MGGAC predicts that Al₄FeMn₃ [P4/mmm, No. 123] (-3% [001] uniaxial strain) has a DOS near EF (about ±0.2 eV) of 0.573 states/eV per atom, a spin polarisation near the Fermi level of -39.38 % and a highest spin moment of any atom of 3.202 μB. GGA-PBEsol gives Al₃CuIr₃ [R3m, No. 160] (-1.2% equibiaxial strain in (101̄0)) a DOS near EF (about ±0.2 eV) of 0.607 states/eV per atom, an energy relative to the unstrained structure of 5.189 meV/atom and a direction-averaged in-plane stress σip (positive for tension) of -5.048 GPa. r²SCAN predicts that Al₃Ga₂NiZr₃ [P6̄2m, No. 189] has a DOS near EF (about ±0.2 eV) of 0.686 states/eV per atom. TM predicts that Ga₂LaSb [P4/mmm, No. 123] has a DOS near EF (about ±0.2 eV) of 0.402 states/eV per atom. GGA-PBEsol gives SrMg2La [Fm-3m] a DOS near EF (about ±0.2 eV) of 1.086 states/eV per atom, a mean Fermi velocity ⟨vF⟩ of 2.994 10⁵ m/s, a Voigt–Reuss–Hill shear modulus of 17.94 GPa, a modulus of elasticity (Hill average) of 44.55 GPa, an elastic stiffness constant C11 of 40.28 GPa and an elastic stiffness constant C12 of 22.98 GPa. HSE gives Al₅Cu₃NiRh [P4mm, No. 99] ((100) plane strained biaxially by +2%, remaining dimensions unchanged) a DOS near EF (about ±0.2 eV) of 0.244 states/eV per atom, an energy relative to the unstrained structure of 8.785 meV/atom and a direction-averaged in-plane stress σip (positive for tension) of 5.293 GPa. LDA gives ZrGe2 [P6/mmm] a DOS near EF (about ±0.2 eV) of 0.551 states/eV per atom and a mean Fermi velocity ⟨vF⟩ of 6.474 10⁵ m/s. HSE gives Pd₄Mo [I4/mmm, No. 139] a DOS near EF (about ±0.2 eV) of 0.623 states/eV per atom. vdW-DF-cx gives ZnPd [Pmmn, No. 59] a DOS near EF (about ±0.2 eV) of 0.322 states/eV per atom and a mean Fermi velocity ⟨vF⟩ of 8.435 10⁵ m/s. r²SCAN predicts that SnAgAu₂ [R3m, No. 160] has a DOS near EF (about ±0.2 eV) of 0.286 states/eV per atom. HSE predicts that ZnNi5 [Cmmm] (-1.5% uniaxial strain along [100]) (remark: doubtful: the cells may be in different spin or electronic states, so their differences needn't come from the stated change) has a DOS near EF (about ±0.2 eV) of 0.329 states/eV per atom, a spin polarisation near the Fermi level of -42.13 % and a highest spin moment of any atom of 0.834 μB. HSE gives TaV7 [I4/mmm] a DOS near EF (about ±0.2 eV) of 1.258 states/eV per atom. r²SCAN gives Ag3Cu5 [Cm] a DOS near EF (about ±0.2 eV) of 0.265 states/eV per atom. r²SCAN predicts that Cu₂SrGeSb₂ [P3̄m1, No. 164] (-2% equibiaxial strain in (0001)) has a DOS near EF (about ±0.2 eV) of 0.100 states/eV per atom, an energy relative to the unstrained structure of 5.667 meV/atom and a direction-averaged in-plane stress σip (positive for tension) of -1.855 GPa. TM gives Mn₂C [P6₃/mmc, No. 194] (keeping the Mn₂N lattice) a DOS near EF (about ±0.2 eV) of 0.499 states/eV per atom. v2-sregTM predicts that YGeSi [Cmcm, No. 63] has a DOS near EF (about ±0.2 eV) of 0.416 states/eV per atom. SOGGA11 predicts that Nb₂MoSi₃Ge₃ [C2, No. 5] has a DOS near EF (about ±0.2 eV) of 0.327 states/eV per atom. GGA-PBEsol predicts that PbCoRuO₆ [P312, No. 149] (uniaxial strain ∥ [0001]: -2.25%, transverse dimensions constant) has a DOS near EF (about ±0.2 eV) of 0.431 states/eV per atom, a spin polarisation near the Fermi level of 36.10 %, a highest spin moment of any atom of 0.622 μB, an energy relative to the unstrained structure of 2.069 meV/atom and an applied uniaxial stress (σ > 0 for tension) of -1.905 GPa. SCAN gives L10 RhV (under 6 GPa) a DOS near EF (about ±0.2 eV) of 0.990 states/eV per atom and a mean Fermi velocity ⟨vF⟩ of 4.670 10⁵ m/s. GGA-PBEsol predicts that Ru2NiSn [P4/mmm] has a DOS near EF (about ±0.2 eV) of 0.723 states/eV per atom and a mean Fermi velocity ⟨vF⟩ of 3.331 10⁵ m/s. SCAN gives NiCuAl4 [P3m1] a DOS near EF (about ±0.2 eV) of 0.317 states/eV per atom. GGA-PBEsol gives AlPt₂Mg [P4/mmm, No. 123] (-0.5% [001] uniaxial strain) a DOS near EF (about ±0.2 eV) of 0.288 states/eV per atom, a mean Fermi velocity ⟨vF⟩ of 7.197 10⁵ m/s, an energy relative to the unstrained structure of 0.176 meV/atom and an applied uniaxial stress (σ > 0 for tension) of -0.614 GPa. r²SCAN gives AlHg₄Hf₅ [P4/mmm, No. 123] (keeping the Hf₅Zn₄Al lattice) a DOS near EF (about ±0.2 eV) of 0.447 states/eV per atom. MS-PBEl gives Ni₂RhSc₃Ge₃ [Amm2, No. 38] a DOS near EF (about ±0.2 eV) of 0.469 states/eV per atom. r2SCAN+rVV10 predicts that SbBSe [R-3m] (+3% biaxial strain in the (0001) plane) has a DOS near EF (about ±0.2 eV) of 0.137 states/eV per atom, an energy relative to the unstrained structure of 17.83 meV/atom and a direction-averaged in-plane stress σip (positive for tension) of 4.718 GPa. HSE predicts that Ni₂Pt₂Fe₃Mn₃ [P4mm, No. 99] has a DOS near EF (about ±0.2 eV) of 0.319 states/eV per atom, a spin polarisation near the Fermi level of -31.18 % and a highest spin moment of any atom of 4.085 μB. r²SCAN gives ThCr2Si2-type Rh₂BaAs₂ a DOS near EF (about ±0.2 eV) of 0.664 states/eV per atom. LAK gives Pd₂Ta₃ [I4/mmm, No. 139] ((100) plane strained biaxially by +3%, remaining dimensions unchanged) a DOS near EF (about ±0.2 eV) of 0.694 states/eV per atom. GGA-PBEsol gives RhSbS [Pmn2₁, No. 31] (+0.75% [100] uniaxial strain) a DOS near EF (about ±0.2 eV) of 0.044 states/eV per atom, an energy relative to the unstrained structure of 0.404 meV/atom and an applied uniaxial stress (σ > 0 for tension) of 1.003 GPa. SCAN gives epsilon-TaN [P6̄2m, No. 189] a DOS near EF (about ±0.2 eV) of 0.091 states/eV per atom. r²SCAN predicts that HfTiCSi [Pm] has a DOS near EF (about ±0.2 eV) of 0.351 states/eV per atom. r2SCAN+rVV10 predicts that Zr2IrPt3Si4 [P-4m2] has a DOS near EF (about ±0.2 eV) of 0.162 states/eV per atom.